Simulation summary

## amorphous SiO2 with 4.1 OH per nm², (cyclopentadienyl)tris(dimethylamido)hafnium adsorbed on a full inhibitor layer of benzotriazole (bound by benzotriazole + OH* → C6H4N3* + H2O; 2.1 per nm²), 1.45 nm² cell
transition-state theory on optB88-vdW//r²SCAN+rVV10 results
remark: not checked against measurements; one patch of a glass that a learned potential made; the slab has a lower form; with estimated vibrations
Arrhenius activation energy of molecular desorption (250 °C): 1.24 eV
log10 of the rate constant of molecular desorption in s⁻¹ (150 °C): 4.3
log10 of the rate constant of molecular desorption in s⁻¹ (250 °C): 7.1
log10 of the rate constant of molecular desorption in s⁻¹ (350 °C): 9.0

## amorphous Si3N4 with 4.3×10¹⁴ cm⁻² NH2 and 4.3×10¹⁴ cm⁻² NH, Hf(NO3)4 adsorbed on a full inhibitor layer of acetic acid (bound by AcOH + NH2* → C2H3O2* + NH3; 4.3 per nm²), slab cell with a surface area of 1.16 nm²
transition-state theory on HSE06-D3(BJ)//r²SCAN+rVV10 results
remark: not checked against measurements; one patch of a glass that a learned potential made; the slab has a lower form; with estimated vibrations
Arrhenius activation energy of molecular desorption (250 °C): 1.09 eV
log10 of the rate constant of molecular desorption in s⁻¹ (150 °C): 7.6
log10 of the rate constant of molecular desorption in s⁻¹ (250 °C): 10.1
log10 of the rate constant of molecular desorption in s⁻¹ (350 °C): 11.8

## bare W(110), isopropoxodimethylaluminium adsorbed on a full inhibitor layer of aniline (bound by aniline → C6H6N* + ½ H2; 2.0 per nm²), 1.48 nm² cell
transition-state theory on optB88-vdW//r²SCAN+rVV10 results
remark: not checked against measurements; with estimated vibrations
Arrhenius activation energy of molecular desorption (250 °C): 1.46 eV
log10 of the rate constant of molecular desorption in s⁻¹ (150 °C): 2.5
log10 of the rate constant of molecular desorption in s⁻¹ (250 °C): 5.8
log10 of the rate constant of molecular desorption in s⁻¹ (350 °C): 8.1